First-principles data

Task: estimate the rev-vdW-DF2 result for TaSiP [P4/nmm].
Answer: softest optical mode frequency at q = 0 (negative if unstable) 95.56 cm⁻¹

Q: What does r2SCAN give for YNiB₂ [Amm2]?
A: The softest optical mode frequency at q = 0 (negative if unstable) is 146.4 cm⁻¹.

Q: What does GFN1-xTB (tight binding) give for InGa₄BP₆ [P3m1]?
A: The C44 is 34.03 GPa, the isotropic Poisson ratio (VRH) is 0.304, the empirically estimated Vickers hardness is 5.388 GPa, the v_L (polycrystal) is 5.733 km/s, the aggregate shear-wave velocity V_S is 3.043 km/s and the Debye temperature from elastic constants is 365.8 K.

Q: What does r2SCAN give for B₅N₃As₂ [Imm2]?
A: The Debye temperature from elastic constants is 983.2 K.